First-principles data

LAK on r²SCAN geometries gives Ti-doped SnO2 (P42/mnm, 3.12% of Sn sites substituted, 8.6×10²⁰ cm⁻³) (periodic charge-neutral doping, pristine r2SCAN lattice constants, SOC not included) (remark: not checked against measurements) a mean energy of the lowest Ti d level in the conduction band (above the valence band edge) of 3.11 eV, a bottom of the lowest Ti d level in the conduction band (above the valence band edge) of 3.07 eV, a top of the lowest Ti d level in the conduction band (above the valence band edge) of 3.13 eV, a filling of the lowest Ti d level in the conduction band of 0.0 % and a share on Ti of the lowest Ti d level in the conduction band of 83 %.

TASK on r²SCAN geometries predicts that InGaZnO4 (R3m) with Ti on 4% of the Ga sites (4.9×10²⁰ cm⁻³) (crystal with Ga and Zn in separate layers, periodic array of neutral dopants, at the undoped r2SCAN lattice, no spin-orbit coupling) (remark: not checked against measurements) has a mean energy of the lowest Ti d level in the conduction band (above the valence band edge) of 3.50 eV, a bottom of the lowest Ti d level in the conduction band (above the valence band edge) of 3.50 eV, a top of the lowest Ti d level in the conduction band (above the valence band edge) of 3.51 eV, a filling of the lowest Ti d level in the conduction band of 0.0 % and a share on Ti of the lowest Ti d level in the conduction band of 86 %.

TASK on r²SCAN geometries gives P42/mnm SnO2 with [Ti_Sn] = 1.7×10²¹ cm⁻³ (6.25% of Sn sites) (periodic charge-neutral doping, pristine r2SCAN lattice constants, SOC not included) (remark: not checked against measurements) a mean energy of the lowest Ti d level in the conduction band (above the valence band edge) of 3.37 eV, a bottom of the lowest Ti d level in the conduction band (above the valence band edge) of 3.33 eV, a top of the lowest Ti d level in the conduction band (above the valence band edge) of 3.40 eV, a filling of the lowest Ti d level in the conduction band of 0.0 % and a share on Ti of the lowest Ti d level in the conduction band of 85 %.